Calculated properties

| Formula | Symmetry | Method | Bulk modulus B0 [GPa] |
|---|---|---|---|
| Fe-Co-Zn compound Fe2CoZn | P4/mmm, No. 123 | PBE | 167 |
| Tl2WCl6 | Fm-3m | PET-OMAD-S (machine-learned potential) | 20 |
| SnSiO4 | Pnc2, No. 30 | rigid-ion Morse (force field) | 175 |
| B5AsSb4 | R3m | PET-OMAD-S (machine-learned potential) | 103 |